crystal; symmetry; system; theory; Al Bader charge q (ground state) [e]; defect-induced change in the Bader charge on aluminum [e]
α-aluminum(III) oxide; R-3c, No. 167; point defect C_{Al}, charge -1, atom: Al with 6 O at 1.87 to 2.18 Å and 1 C at 2.10 Å, 2.1 Å from the defect; r²SCAN; 2.50; -0.01